DFT results

1. CH₃CH₂OH adsorbate on Rh(111) precovered with acetylacetonate (acac) at an areal density of 1.9 nm⁻², 1.57 nm² cell, acac: acetylacetonate: rev-vdW-DF2 nearest surface Rh distance from adsorbate O 2.19 Å, r_max(C–H), adsorbate-internal bonds 1.11 Å, C-C bond length of the adsorbed species 1.51 Å, internal C-O bond length of the adsorbate 1.45 Å, internal O-H bond length of the adsorbate 1.00 Å